First-principles data

formula  space group  theory  ΔE_ads(CO) at the r²SCAN level [eV]
Hf₂Rh₆H(111) surface  #225  r2SCAN  -2.61
Zr₃AlC₂ MAX phase(0001) surface  -  r2SCAN  -3.283
B11 TiAu(001) surface  -  r2SCAN  -0.878
CaTi₂N₃(010) surface  #71  r2SCAN  -1.318